Computed values

According to PET-MAD-S 1.6 (machine-learned potential), ordered Rh3As0.5P1.5 (Fmm2) has a maximum zone-centre phonon frequency ω_max of the modelled cell of 419.4 cm⁻¹. According to r²SCAN, Y2ScCuAg2O6 (C2) has a maximum zone-centre phonon frequency ω_max of the modelled cell of 640.0 cm⁻¹ and an enthalpy of mixing ΔH_mix from the C2/m end members Y2ScCu3O6 and Y2ScAg3O6 of 14.46 meV per atom.